{"compound": "tetragonal Nb3Ru4Al intermetallic", "space_group": "P4/mmm", "system": "(110) slab, 6.5 Å thick layer", "method": "r2SCAN+SOC", "remark": "doubtful: it includes the strain energy of another functional's geometry", "surface energy γ [J/m²]": 2.28}
{"compound": "hexagonal Zr3NiCu2Al3 intermetallic", "space_group": "P-62m", "system": "(10-10) slab, 16.9 Å thick layer", "method": "LDA", "remark": "doubtful: it includes the strain energy of another functional's geometry", "surface energy γ [J/m²]": 2.26}
{"compound": "monoclinic SrCF(010) surface", "space_group": "C2/m", "system": "8.1 Å thick layer", "method": "r²SCAN", "surface energy γ [J/m²]": 0.70}
{"compound": "Pb4SnSSe4", "space_group": "I4/m", "system": "(100) surface, 9.5 Å film", "method": "r²SCAN", "surface energy γ [J/m²]": 0.30}
{"compound": "monoclinic Ag2ZnIn2S5 (silver zinc indium sulfide)", "space_group": "Cm", "system": "(010) slab, 4.0 Å thick layer", "method": "r²SCAN", "surface energy γ [J/m²]": 0.38}
{"compound": "Y5AuSe4", "space_group": "I4/m", "system": "(100) surface, 18.1 Å film", "method": "r²SCAN", "surface energy γ [J/m²]": 1.02}
{"compound": "trigonal RbPtO6I(11-20) surface", "space_group": "P312", "system": "10.4 Å thick layer", "method": "TM", "remark": "doubtful: it includes the strain energy of another functional's geometry", "surface energy γ [J/m²]": 1.05}
{"compound": "η-AuSn4(010) surface", "space_group": "Ccce", "system": "17.6 Å thick layer", "method": "HSE", "remark": "doubtful: it includes the strain energy of another functional's geometry", "surface energy γ [J/m²]": 0.44}
{"compound": "tetragonal W5Ir4Ni intermetallic", "space_group": "P4/mmm", "system": "(110) slab, 5.8 Å thick layer", "method": "r²SCAN", "surface energy γ [J/m²]": 3.60}
{"compound": "Sc2In2GaN5", "space_group": "Immm", "system": "(010) surface, 9.1 Å film", "method": "SevenNet-l3i5 (machine-learned potential)", "surface energy γ [J/m²]": 0.72}
{"compound": "Y5AsSb4", "space_group": "I4/mmm", "system": "(100) surface, 4.3 Å film", "method": "r²SCAN", "surface energy γ [J/m²]": 0.97}
{"compound": "monoclinic Sc2CoSi2 (scandium cobalt silicide)", "space_group": "C2/m", "system": "(010) slab, 3.9 Å thick layer", "method": "LDA", "remark": "doubtful: it includes the strain energy of another functional's geometry", "surface energy γ [J/m²]": 2.27}
{"compound": "tetragonal IrNiSn4 intermetallic", "space_group": "P4/mmm", "system": "(101) slab, 14.5 Å thick layer", "method": "HSE", "remark": "doubtful: it includes the strain energy of another functional's geometry", "surface energy γ [J/m²]": 0.77}
{"compound": "monoclinic NbW2Mo8 intermetallic", "space_group": "C2/m", "system": "(100) slab, 11.2 Å thick layer", "method": "r2SCAN+SOC", "remark": "doubtful: it includes the strain energy of another functional's geometry", "surface energy γ [J/m²]": 3.71}
{"compound": "RbHgTlCl6", "space_group": "P312", "system": "(11-20) surface, 3.4 Å film", "method": "HISS", "remark": "doubtful: it includes the strain energy of another functional's geometry", "surface energy γ [J/m²]": 0.07}
{"compound": "tetragonal LaY4Al5 intermetallic", "space_group": "P4/mmm", "system": "(101) slab, 10.6 Å thick layer", "method": "r2SCAN+SOC", "remark": "doubtful: it includes the strain energy of another functional's geometry", "surface energy γ [J/m²]": 1.36}
{"compound": "orthorhombic Ir2Ni intermetallic", "space_group": "Pnma", "system": "(001) slab, 7.9 Å thick layer", "method": "PET-OMat-S (machine-learned potential)", "surface energy γ [J/m²]": 2.32}
{"compound": "rhombohedral LaYBiTe (lanthanum yttrium bismuth telluride)", "space_group": "R3m", "system": "(11-20) slab, 4.5 Å thick layer", "method": "r2SCAN+SOC", "remark": "doubtful: it includes the strain energy of another functional's geometry", "surface energy γ [J/m²]": 0.77}
{"compound": "rhombohedral Au4Zn intermetallic", "space_group": "R-3m", "system": "(10-11) slab, 5.0 Å thick layer", "method": "PET-OMat-S (machine-learned potential)", "surface energy γ [J/m²]": 0.66}
{"compound": "cubic AuInSb (gold indium antimonide)", "space_group": "F-43m", "system": "(110) slab, 7.1 Å thick layer", "method": "r2SCAN+SOC", "remark": "doubtful: it includes the strain energy of another functional's geometry", "surface energy γ [J/m²]": 0.36}
{"compound": "trigonal KFeMo2O8 (potassium iron molybdenum oxide)", "space_group": "P-3m1", "system": "(10-10) slab, 4.9 Å thick layer", "method": "PET-OMat-S (machine-learned potential)", "surface energy γ [J/m²]": 1.90}
{"compound": "monoclinic W2Mo9 intermetallic", "space_group": "C2/m", "system": "(100) slab, 9.6 Å thick layer", "method": "SevenNet-l3i5 (machine-learned potential)", "surface energy γ [J/m²]": 3.32}
{"compound": "monoclinic KFeAgF6 (potassium iron silver fluoride)", "space_group": "C2", "system": "(100) slab, 8.8 Å thick layer", "method": "optB88-vdW", "remark": "doubtful: it includes the strain energy of another functional's geometry", "surface energy γ [J/m²]": 0.51}
{"compound": "Zr3N2", "space_group": "R3m", "system": "(11-20) surface, 8.0 Å film", "method": "PET-OMat-S (machine-learned potential)", "surface energy γ [J/m²]": 1.85}
{"compound": "tetragonal Y2ZnAl intermetallic", "space_group": "P4/mmm", "system": "(110) slab, 10.0 Å thick layer", "method": "SevenNet-l3i5 (machine-learned potential)", "surface energy γ [J/m²]": 0.76}
{"compound": "monoclinic V2W5 intermetallic", "space_group": "C2/m", "system": "(001) slab, 6.9 Å thick layer", "method": "r2SCAN+SOC", "remark": "doubtful: it includes the strain energy of another functional's geometry", "surface energy γ [J/m²]": 4.03}
{"compound": "orthorhombic YNiGe3 (yttrium nickel germanide)", "space_group": "Cmmm", "system": "(100) slab, 6.1 Å thick layer", "method": "HSE", "remark": "doubtful: it includes the strain energy of another functional's geometry", "surface energy γ [J/m²]": 1.30}
{"compound": "monoclinic ScBi3S6 (scandium bismuth sulfide)", "space_group": "P2_1/m", "system": "(001) slab, 11.0 Å thick layer", "method": "GGA-PBEsol", "surface energy γ [J/m²]": 0.33}
{"compound": "rock salt SnSe(110) surface", "system": "10.5 Å thick layer", "method": "revTPSS", "surface energy γ [J/m²]": 0.40}
{"compound": "Hg2Zn3Se2Te3", "space_group": "R3m", "system": "(11-20) surface, 4.3 Å film", "method": "LDA", "remark": "doubtful: it includes the strain energy of another functional's geometry", "surface energy γ [J/m²]": 0.30}
{"compound": "orthorhombic Pd5NiGeSi2(010) surface", "space_group": "Amm2", "system": "16.9 Å thick layer", "method": "MACE-MPA-0 (machine-learned potential)", "surface energy γ [J/m²]": 1.38}
{"compound": "Ag2Al", "space_group": "P4/nmm", "system": "(110) surface, 8.1 Å film", "method": "AM05", "remark": "doubtful: it includes the strain energy of another functional's geometry", "surface energy γ [J/m²]": 1.19}